Calculated properties

## Hf4ZrCo5 [P4/mmm]
GGA-PBEsol results
elastic constant C33: 207.8 GPa
elastic constant C44: 48.73 GPa
Poisson's ratio (Hill average): 0.370
longitudinal speed of sound in a polycrystal: 4.175 km/s
transverse speed of sound in a polycrystal: 1.897 km/s
elastic Debye temperature: 256.9 K

## Sc5CuZn4 [P4/mmm]
GGA-PBEsol results
elastic constant C33: 119.0 GPa
elastic constant C44: 67.86 GPa
Poisson's ratio (Hill average): 0.272
longitudinal speed of sound in a polycrystal: 5.361 km/s
transverse speed of sound in a polycrystal: 3.000 km/s
elastic Debye temperature: 381.6 K

## LaHfSbO6 [P312]
GGA-PBEsol results
elastic constant C33: 149.8 GPa
elastic constant C44: 57.86 GPa
Poisson's ratio (Hill average): 0.323
longitudinal speed of sound in a polycrystal: 5.525 km/s
transverse speed of sound in a polycrystal: 2.826 km/s
elastic Debye temperature: 388.8 K

## Cd4HgS3Se2 [R3m]
GGA-PBEsol results
elastic constant C33: 89.12 GPa
elastic constant C44: 13.80 GPa
Poisson's ratio (Hill average): 0.371
longitudinal speed of sound in a polycrystal: 3.714 km/s
transverse speed of sound in a polycrystal: 1.684 km/s
elastic Debye temperature: 190.1 K

## Hf2Zr2TiN5 [I4mm]
GGA-PBEsol results
elastic constant C33: 563.7 GPa
elastic constant C44: 128.1 GPa
Poisson's ratio (Hill average): 0.251
longitudinal speed of sound in a polycrystal: 7.132 km/s
transverse speed of sound in a polycrystal: 4.115 km/s
elastic Debye temperature: 607.6 K

## Hf4GaSi [I422]
GGA-PBEsol results
elastic constant C33: 245.7 GPa
elastic constant C44: 104.2 GPa
highest zone-centre vibration of the computed cell: 313.4 cm⁻¹
Poisson's ratio (Hill average): 0.246
longitudinal speed of sound in a polycrystal: 4.539 km/s
transverse speed of sound in a polycrystal: 2.635 km/s

## KAgF6 [R-3m]
LDA results
elastic constant C33: 86.04 GPa
elastic constant C44: 4.11 GPa
Poisson's ratio (Hill average): 0.370
longitudinal speed of sound in a polycrystal: 3.661 km/s
transverse speed of sound in a polycrystal: 1.663 km/s
elastic Debye temperature: 236.9 K

## Sr4Mg3Ag [P4/mmm]
GGA-PBEsol results
elastic constant C33: 32.57 GPa
elastic constant C44: 19.00 GPa
Poisson's ratio (Hill average): 0.259
longitudinal speed of sound in a polycrystal: 3.543 km/s
transverse speed of sound in a polycrystal: 2.021 km/s
elastic Debye temperature: 208.0 K

## La2GaAl2Ge [P-6m2]
GGA-PBEsol results
elastic constant C33: 99.17 GPa
elastic constant C44: 64.93 GPa
Poisson's ratio (Hill average): 0.201
longitudinal speed of sound in a polycrystal: 5.135 km/s
transverse speed of sound in a polycrystal: 3.142 km/s
elastic Debye temperature: 361.8 K

## Cu3VSSe3 [R3m]
HSE results
elastic constant C33: 56.65 GPa
elastic constant C44: 24.61 GPa
Poisson's ratio (Hill average): 0.248
longitudinal speed of sound in a polycrystal: 3.606 km/s
transverse speed of sound in a polycrystal: 2.088 km/s
elastic Debye temperature: 246.0 K

## BaAuIn2Ge [I4mm]
LDA results
elastic constant C33: 101.7 GPa
elastic constant C44: 36.38 GPa
Poisson's ratio (Hill average): 0.315
longitudinal speed of sound in a polycrystal: 3.420 km/s
transverse speed of sound in a polycrystal: 1.778 km/s
elastic Debye temperature: 204.4 K

## BaSrCu2Si2 [P-3m1]
GGA-PBEsol results
elastic constant C33: 89.79 GPa
elastic constant C44: 29.35 GPa
Poisson's ratio (Hill average): 0.305
longitudinal speed of sound in a polycrystal: 4.396 km/s
transverse speed of sound in a polycrystal: 2.329 km/s
elastic Debye temperature: 272.4 K

## Hf4NiGe [I422]
GGA-PBEsol results
elastic constant C33: 142.4 GPa
elastic constant C44: 57.29 GPa
Poisson's ratio (Hill average): 0.389
longitudinal speed of sound in a polycrystal: 3.754 km/s
transverse speed of sound in a polycrystal: 1.602 km/s
elastic Debye temperature: 205.2 K

## TiMo2Al2 [P4/mbm]
GGA-PBEsol results
elastic constant C33: 307.4 GPa
elastic constant C44: 126.4 GPa
Poisson's ratio (Hill average): 0.245
longitudinal speed of sound in a polycrystal: 7.084 km/s
transverse speed of sound in a polycrystal: 4.117 km/s
elastic Debye temperature: 548.5 K

## WMo2Ga [P4_2/mmc]
GGA-PBEsol results
elastic constant C33: 504.0 GPa
elastic constant C44: 110.0 GPa
highest zone-centre vibration of the computed cell: 295.4 cm⁻¹
Poisson's ratio (Hill average): 0.279
longitudinal speed of sound in a polycrystal: 5.932 km/s
transverse speed of sound in a polycrystal: 3.283 km/s

## RhPt2Sn4 [R-3m]
GGA-PBEsol results
elastic constant C33: 209.5 GPa
elastic constant C44: 54.73 GPa
Poisson's ratio (Hill average): 0.352
longitudinal speed of sound in a polycrystal: 4.069 km/s
transverse speed of sound in a polycrystal: 1.944 km/s
elastic Debye temperature: 237.3 K

## SrCaRh2Ge2 [P4mm]
HSE results
elastic constant C33: 23.81 GPa
elastic constant C44: 33.94 GPa
Poisson's ratio (Hill average): 0.184

## Rb4KF5 [I4/m]
GGA-PBEsol results
elastic constant C33: 61.00 GPa
elastic constant C44: 10.94 GPa
Poisson's ratio (Hill average): 0.283
longitudinal speed of sound in a polycrystal: 3.664 km/s
transverse speed of sound in a polycrystal: 2.017 km/s
elastic Debye temperature: 241.1 K

## Pb2Cd2SnSe5 [R-3m]
GGA-PBEsol results
elastic constant C33: 81.91 GPa
elastic constant C44: 30.39 GPa
Poisson's ratio (Hill average): 0.322
longitudinal speed of sound in a polycrystal: 3.524 km/s
transverse speed of sound in a polycrystal: 1.804 km/s
elastic Debye temperature: 204.5 K

## V4In2CN [P-3m1]
r²SCAN results
elastic constant C33: 286.7 GPa
elastic constant C44: 106.0 GPa
Poisson's ratio (Hill average): 0.254
longitudinal speed of sound in a polycrystal: 6.361 km/s
transverse speed of sound in a polycrystal: 3.653 km/s
elastic Debye temperature: 512.0 K

## Sr4Pt2Pd [R-3m]
GGA-PBEsol results
elastic constant C33: 67.39 GPa
elastic constant C44: 25.33 GPa
highest zone-centre vibration of the computed cell: 141.3 cm⁻¹
Poisson's ratio (Hill average): 0.307
longitudinal speed of sound in a polycrystal: 3.168 km/s
transverse speed of sound in a polycrystal: 1.673 km/s

## Al2SiSe [I-42d]
r²SCAN results
elastic constant C33: 103.2 GPa
elastic constant C44: 45.75 GPa
Poisson's ratio (Hill average): 0.268
longitudinal speed of sound in a polycrystal: 6.319 km/s
transverse speed of sound in a polycrystal: 3.560 km/s
elastic Debye temperature: 412.5 K

## Ti7Cr6 [R-3m]
GGA-PBEsol results
elastic constant C33: 247.1 GPa
elastic constant C44: 32.26 GPa
Poisson's ratio (Hill average): 0.385
longitudinal speed of sound in a polycrystal: 6.220 km/s
transverse speed of sound in a polycrystal: 2.686 km/s
elastic Debye temperature: 375.8 K

## Ca2AgCu3P4 [P-4m2]
GGA-PBEsol results
elastic constant C33: 158.2 GPa
elastic constant C44: 47.93 GPa
Poisson's ratio (Hill average): 0.339

## Sc4IrCu2Zn [R-3m]
GGA-PBEsol results
elastic constant C33: 194.2 GPa
elastic constant C44: 40.14 GPa
Poisson's ratio (Hill average): 0.314
longitudinal speed of sound in a polycrystal: 4.954 km/s
transverse speed of sound in a polycrystal: 2.581 km/s
elastic Debye temperature: 335.6 K

## MgNb2Ir3 [P4/mmm]
GGA-PBEsol results
elastic constant C33: 278.2 GPa
elastic constant C44: 120.2 GPa
Poisson's ratio (Hill average): 0.308
longitudinal speed of sound in a polycrystal: 4.838 km/s
transverse speed of sound in a polycrystal: 2.550 km/s
elastic Debye temperature: 341.2 K

## Sn4PtS8Se2 [P3m1]
rVV10 results
elastic constant C33: 31.94 GPa
elastic constant C44: 10.93 GPa
Poisson's ratio (Hill average): 0.268

## Ti2VC3 [I4/mmm]
GGA-PBEsol results
elastic constant C33: 612.2 GPa
elastic constant C44: 187.9 GPa
Poisson's ratio (Hill average): 0.211

## TiTa2NbMo4 [R-3m]
GGA-PBEsol results
elastic constant C33: 295.3 GPa
elastic constant C44: 76.96 GPa
Poisson's ratio (Hill average): 0.375
longitudinal speed of sound in a polycrystal: 5.199 km/s
transverse speed of sound in a polycrystal: 2.328 km/s
elastic Debye temperature: 309.9 K

## K3InBr4 [I4/mmm]
r²SCAN results
elastic constant C33: 39.46 GPa
elastic constant C44: 4.17 GPa
Poisson's ratio (Hill average): 0.302
longitudinal speed of sound in a polycrystal: 2.927 km/s
transverse speed of sound in a polycrystal: 1.558 km/s
elastic Debye temperature: 156.7 K

## Nb4GaGe [P4/mcc]
GGA-PBEsol results
elastic constant C33: 268.7 GPa
elastic constant C44: 122.7 GPa
Poisson's ratio (Hill average): 0.276
longitudinal speed of sound in a polycrystal: 6.115 km/s
transverse speed of sound in a polycrystal: 3.399 km/s
elastic Debye temperature: 441.2 K

## Y2IrAuC [P4/mmm]
HISS results
elastic constant C33: 499.5 GPa
elastic constant C44: 43.22 GPa
Poisson's ratio (Hill average): 0.281